Calculated properties

* amorphous SiO2 surface with 4.1 OH groups per nm², gain peak (mostly the O-H stretch of OH bonded to Hf) in the infrared difference spectrum (after less before, reacting groups only, field normal to the surface, 20 cm-1 line width) of the step O-H* + O-Hf(OH)3* → (O)2Hf(OH)2* + H2O (earlier: HfCl4 binds at O-H and loses Cl as HCl, then H2O replaces the grafted group's Cl with OH, releasing HCl (three times)), cell area 1.5 nm²: r²SCAN+rVV10 (remark: such values missed their lab check in r2SCAN+rVV10; one small patch, and a learned potential made the glass; the product may have lower forms) harmonic vibrational wavenumber ν̃ 3918 cm-1